First-principles data

| Formula | System | Functional | Remark | Result |
|---|---|---|---|---|
| 5-atom Fe cluster on the bare MgO(100) surface | energetically best arrangement flat on the substrate | r2SCAN+rVV10 | the flat form isn't level | closest Fe···Fe contact within the cluster 2.29 Å; shortest adsorbate–O(surface) distance 2.01 Å; net Bader charge of the cluster -0.20 e; sum of the Hirshfeld spin moments of the cluster atoms 17.4 μ_B; adhesion energy of the cluster to the support, without cluster relaxation energy (positive = attractive) 4.18 eV |
| a 4-atom Fe cluster on bare GaAs(110) | lowest heaped or upright form | r2SCAN+rVV10 | an atom lies within the surface | closest Fe···Fe contact within the cluster 2.35 Å; shortest adsorbate–Ga(surface) distance 2.40 Å; net Bader charge of the cluster 1.26 e; sum of the Hirshfeld spin moments of the cluster atoms 11.7 μ_B; adhesion energy of the cluster to the support, without cluster relaxation energy (positive = attractive) 5.99 eV |